Computed values

Calculations on orthorhombic Ni$_{6}$Y$_{3}$N [#31] with DFT-r2SCAN yield an energy of formation of -0.58 eV/atom.

With DFT-r2SCAN, we obtain for tetragonal Al$_{4}$Au$_{3}$La [#123] an energy of formation of -0.70 eV/atom.

Calculations on triclinic Au$_{2}$Zn$_{2}$O$_{3}$ [#2] with DFT-r2SCAN yield an energy of formation of -0.94 eV/atom.

Calculations on orthorhombic AgLuCaTe$_{3}$ [#62] with r²SCAN+rVV10 yield an energy of formation of -1.27 eV/atom.

With DFT-r2SCAN, we obtain for hexagonal In$_{3}$La$_{2}$N$_{5}$ [#194] an energy of formation of -0.51 eV/atom.

With DFT-r2SCAN, we obtain for rhombohedral Pd$_{5}$Co$_{3}$O$_{8}$ [#166] an energy of formation of -0.88 eV/atom.

Calculations on triclinic MoAl$_{2}$Se$_{4}$ [#2] with r²SCAN+rVV10 yield an energy of formation of -0.80 eV/atom.

Calculations on Cs4Na2Cu5AlF24 [P-1] with r²SCAN+U yield an energy of formation of -2.41 eV/atom.

With DFT-r2SCAN, we obtain for FeGaN2 [P3m1] an energy of formation of -0.34 eV/atom.

With DFT-r2SCAN, we obtain for monoclinic Ca$_{5}$As$_{8}$ [#12] an energy of formation of -0.99 eV/atom.

With r²SCANh, we obtain for monoclinic Mg$_{5}$Ag$_{4}$Li$_{6}$Si$_{5}$S$_{20}$ [#7] an energy of formation of -1.15 eV/atom.

Calculations on Sc3O5 [P1] with DFT-r2SCAN yield an energy of formation of -3.52 eV/atom.